Computed values

Task: estimate the optB88-vdW//rev-vdW-DF2 result for the reaction AlH3(N(CH3)3)* → AlH3* + N(CH3)3* on Al-terminated Al3Ti(110) precovered with 3.6 N(CH3)2 per nm² (surface cell area 1.4 nm²) (remark: the same calculation in rev-vdW-DF2 missed its lab check on clean surfaces' barriers; an adsorbed state may be short-lived; it may split as it lands; getting through the layer probably has a higher barrier; no saddle, as the path falls straight to the products).
Answer: energy of the proposed path's top above the adsorbed reactant 0.04 eV

Q: What does DD-r2SCAN give for the V_Ga-S_As complex in CuAu-I ordered In0.5Ga0.5As (ordered alloy, ground-state structure in each charge state) (remark: not checked against measurements)?
A: The relaxation volume (charge 0) is -10.4 Å³, the slope of the formation energy with tensile biaxial strain in the (001) plane (charge 0) is 2 meV/%, the slope of the formation energy with tensile strain under uniaxial stress along [100] of the tetragonal cell (charge 0, minimum over orientations) is -27 meV/% and the slope of the formation energy with tensile strain under uniaxial stress along [100] of the tetragonal cell (charge 0, maximum over orientations) is 30 meV/%.

Q: What does r2SCAN+rVV10 give for the band of the rock of CH3 bonded to Si (mixed with the antisymmetric Si-C stretch of CH3 bonded to Si; the 2nd highest in wavenumber of 3 such; 2 modes per cell) at the reacting site after the step SiMe3(NMe2) → SiMe3* + NMe2* on clean germanium (100) surface with p(2×2) dimer buckling (cell area 1.3 nm²) (remark: the product may have lower forms)?
A: The harmonic wavenumber of the band's lowest mode is 744 cm-1 and the harmonic wavenumber of the band's highest mode is 752 cm-1.

Q: What does RPBE give for Ag at the Σ13 (431)[-111] symmetric tilt grain boundary in bcc Mo (0.99 solute atoms per nm²) (remark: the same calculation in r2SCAN missed its lab check)?
A: The segregation energy from its most stable site in bulk Mo (negative if bound) (most stable site) is -0.73 eV.

Task: estimate the HSE06 on r2SCAN geometries result for an O atom (bonded to 4 In; 2.71 Å from the defect) at interstitial H (charge -1; as a hydroxyl; nearest metals In at 2.1 Å, In at 2.4 Å, In at 2.4 Å, In at 2.7 Å and In at 2.8 Å) in amorphous indium-gallium oxide (2:1 In:Ga) (remark: such values missed their lab check; a learned potential made the glass; the structure isn't a minimum in HSE06; it may ionize in a larger cell; metals trap two of the electrons, and in HSE06 such forms are almost never as stable as charge +1).
Answer: quadrupole coupling C_Q of ¹⁷O 2.65 MHz

Task: estimate the r2SCAN+rVV10 result for antipolar orthorhombic (Pbca) Hf0.5Zr0.5O2 co-doped with 6.25 cat.% Ba and 12.5 cat.% Nb (zero stress, one Hf13Zr13Nb4Ba2O64 special quasirandom structure (SQS)).
Answer: effective coordination number of Nb 6.2, mean bond length of Nb 2.034 Å, effective coordination number of Hf 6.7, mean bond length of Hf 2.137 Å, effective coordination number of Zr 6.7 and mean bond length of Zr 2.150 Å

Q: What does r2SCAN give for the point defect Na_Al in Ti2AlC in No. 194 (remark: not checked against measurements; a structure wasn't relaxed in its final electronic state)?
A: The solution energy (against bulk Na and bulk Al) is 2.82 eV.

Task: estimate the DD-r2SCAN result for the Ge_Si-C_N complex in β-Si3N4 (most favourable atomic arrangement for each defect charge) (remark: not checked against measurements).
Answer: relaxation volume (charge +1, Fermi level at the valence band top) 5.0 Å³, relaxation volume (charge +1, Fermi level at the conduction band bottom) 7.2 Å³, slope of the formation energy with tensile biaxial strain in the (001) plane (charge +1, Fermi level at the valence band top) -329 meV/%, slope of the formation energy with tensile strain under uniaxial stress along [100] (charge +1, Fermi level at the valence band top, minimum over orientations) -101 meV/% and slope of the formation energy with tensile strain under uniaxial stress along [100] (charge +1, Fermi level at the valence band top, maximum over orientations) -85 meV/%

Task: estimate the r2SCAN+rVV10 with HSE06 band edges result for Mn on As's site in α-As2Te3 in C2/m (on the 4i site with 6 Te neighbours at a mean 2.88 Å) (remark: a charge may not be stable; unreliable, as a larger cell changes the relaxation energy greatly; this method missed its lab check on levels).
Answer: relaxation energy (hole capture at charge -1) 0.22 eV and mean phonon energy (hole capture at charge -1) 10 meV

Task: estimate the rev-vdW-DF2 on r2SCAN+rVV10 geometries result for one H2 molecule in amorphous GeO2 network (guest in the most stable position of one cell, its centre 2.72 Å from the nearest atom of the empty glass, nearest guest–host pair H–O at 2.52 Å) (remark: not checked against measurements; a learned potential made the glass).
Answer: solution energy (from the free gas, negative if bound) -0.13 eV

Q: What does r2SCAN on HSE06 geometries give for vanadium at the Al position in sapphire (Al2O3) (charge -1, spin 3/2, about C3 symmetry, nucleus: Al with 6 O at 1.84 to 2.01 Å, 2.78 Å from the atom with the most spin, mean of 3 alike) (remark: the isotropic part lacks core polarization)?
A: The isotropic ²⁷Al hyperfine coupling a is 1.24 MHz and the axial ²⁷Al hyperfine coupling b (A∥ = a + 2b) is 0.82 MHz.

Task: estimate the G0W0@ωB97X-D3(BJ)//ωB97X-D3(BJ) result for gaseous SiMe3(hfac) (name: (hexafluoroacetylacetonato)trimethylsilane).
Answer: binding energy of occupied level 19 (counted from the highest, with levels of like energy grouped) 17.3 eV, binding energy of occupied level 20 (counted from the highest, with levels of like energy grouped) 18.5 eV and binding energy of occupied level 21 (counted from the highest, with levels of like energy grouped) 19.8 eV

Task: estimate the RPBE//rev-vdW-DF2 result for HCOO adsorbed on the (211) face of rhodium already covered with 1.7 cyclopentadienyl ligands per square nanometer (surface cell area 1.78 nm²) (remark: the same calculation in rev-vdW-DF2 missed its lab check on clean surfaces; the search may have missed a lower arrangement of the layer).
Answer: formation energy (against H2O(g), CH4(g) and H2(g)) 1.42 eV

Q: What does HSE06 give for the point defect Os_Ti in antiferrodistortive SrTiO3 (charge +1, spin 3/2, about C1 symmetry, nucleus: Ti with 6 O at 1.87 to 2.04 Å, 3.93 Å from the atom with the most spin, mean of 3 alike) (remark: hardly checked against measurements for such a metal; some of the distortion may be the host's own)?
A: The principal ⁴⁷Ti hyperfine value (smallest in size) is 0.57 MHz, the principal ⁴⁷Ti hyperfine value (middle in size) is 0.68 MHz, the principal ⁴⁷Ti hyperfine value (largest in size) is 0.70 MHz and the core-polarization part of the isotropic ⁴⁷Ti hyperfine coupling is 0.15 MHz.

Task: estimate the r2SCAN result for a Ga dangling bond (backed by three As) near the interface of Al2O3 on In0.5Ga0.5As(110) (0.8 Å into the In0.5Ga0.5As from interface 2, the lower (110) face of In0.5Ga0.5As against Al2O3, total charge +1, reaction: Ga-H + H in a bond of the channel → bare Ga + H2) (remark: one path at one site in one model; the bonds that change differ from those named; only H's modes are counted; not checked against measurements).
Answer: zero-point correction to the forward barrier (with hydrogen) -0.106 eV, zero-point correction to the forward barrier (with deuterium) -0.075 eV, zero-point correction to the reverse barrier (with hydrogen) -0.085 eV, zero-point correction to the reverse barrier (with deuterium) -0.060 eV, zero-point correction to the reaction energy (with hydrogen) -0.021 eV and zero-point correction to the reaction energy (with deuterium) -0.015 eV

Q: What does r2SCAN+rVV10 give for antipolar o-Hf0.5Zr0.5O2 (Pbca) with 6.25% Ba cation substitution compensated by 3.12% vacancies on the O sublattice (polar-phase (001) in-plane lattice, ε∥ = -2%, this phase in its lowest-energy epitaxial orientation, single quasirandom Hf15Zr15Ba2O62 supercell)?
A: The volume per cation site is 33.91 Å³ and the mean in-plane stress (positive if tensile) is 0.0 GPa.

Q: What does CCSD(T)//ωB97X-D3(BJ) give for the gas-phase dissociative ionization e⁻ + ScCl2(NEt2) → ScCl2 + NEt2⁺ (rearranged) + 2 e⁻ (remark: not checked against measurements)?
A: The thermochemical threshold energy at 0 K is 9.51 eV.

Task: estimate the r2SCAN with a full core hole result for an O atom (neighbours Zn at 1.89 Å (which has 4 O), Zn at 1.96 Å (4 O), Zn at 2.00 Å (5 O), Zn at 2.18 Å (5 O)) in amorphous indium-zinc oxide (1:5 In:Zn) (quenched sample no. 4, free of defects, convolved with a 1 eV broadening function, energies calibrated on the observed peak of ZnO) (remark: not checked against measurements; a learned potential made the glass).
Answer: peak cross-section of the O K-edge absorption (1st of 3 peaks) 0.99 Mb, peak cross-section of the O K-edge absorption (2nd of 3 peaks) 0.95 Mb and peak cross-section of the O K-edge absorption (3rd of 3 peaks) 0.43 Mb

Task: estimate the RPBE result for diffusion of the interstitial C along the (101) twin boundary in C54 TiSi2 (with a the shortest axis and c the longest) (remark: not checked against measurements).
Answer: segregation energy from the same defect in bulk TiSi2 (negative if bound) -1.01 eV

Task: estimate the LAK ΔSCF on r2SCAN geometries result for a Zn atom (neighbours O at 1.96, 2.02 and 2.03 Å; H at 1.61 Å; nearest metal Zn at 2.65 Å; 1.61 Å from the defect) at an O vacancy with one H 2.1 Å away (charge -1; as H on metal; the missing O was bonded to 2 In, 1 Ga and 1 Zn; the metals nearest to the vacant site are In at 1.3 Å, In at 2.1 Å, Ga at 2.3 Å, Zn at 2.7 Å and Ga at 3.4 Å) in a-InGaZnO4 (cooling rate 3 K/ps) (remark: not checked against measurements; a learned potential made the glass; metals trap two of the electrons, and in HSE06 such forms are almost never as stable as charge +1; without the cell's charged background, about 0.2 eV higher per unit of positive charge).
Answer: core-level Zn 2p binding-energy shift (relative to its element's mean in the defect-free film) 0.23 eV

Q: What does r2SCAN give for Ti substituting for Ni at the coincidence interface of NiAl(110) with Si-terminated 3C-SiC(111) (substituting on the most open Ni site, one solute atom per 1.16 nm², matched at 10:14 surface cells, rotated by 10.9°, SiC strained by 1.4% and -0.6%) (remark: not checked against measurements; an idealized interface, with no sites tried inside the SiC)?
A: The segregation energy from a substitutional site in bulk NiAl (negative if bound) is -2.29 eV.

Task: estimate the optB88-vdW//rev-vdW-DF2 result for Al(CH3)F2(a) → Al(CH3)F(a) + F(a) on RuAl(110)-Al/Ru (remark: this method puts whole depositions too far uphill).
Answer: reaction energy (each species adsorbed separately) 0.59 eV

Task: estimate the r2SCAN+rVV10 result for the band of the Si-O stretch of OH bonded to Si (the lower in wavenumber of 2 such; one mode per cell) at the reacting site after the step O-H* + SiMe3(NC4H8) → O-SiMe2(NC4H8)* + CH4 on amorphous SiO2 slab bearing 4.1 OH per square nanometer of surface (cell area 1.5 nm²) (remark: such values missed their lab check in r2SCAN+rVV10; one small patch, and a learned potential made the glass; the product may have lower forms).
Answer: harmonic wavenumber 933 cm-1

Task: estimate the HSE06 result for a C vacancy near the SiO2 interface on both polar faces of 4H-SiC (model 3) (interface 2: SiO2 on the (000-1) C-polar face of 4H-SiC, site 5.8 Å into the 4H-SiC, 4 Si neighbours) (remark: one site in one model; a metastable level; this method missed its lab check; includes rebonding).
Answer: vertical level above valence band of 4H-SiC (charge -1 to -2) 3.58 eV, relaxation energy after the vertical transition (charge -1 to -2) 0.83 eV, vertical level above valence band of 4H-SiC (charge -2 to -1) 2.17 eV, relaxation energy after the vertical transition (charge -2 to -1) 0.58 eV and mass-weighted displacement ΔQ between the charge states (-1/-2) 3.0 amu^½ Å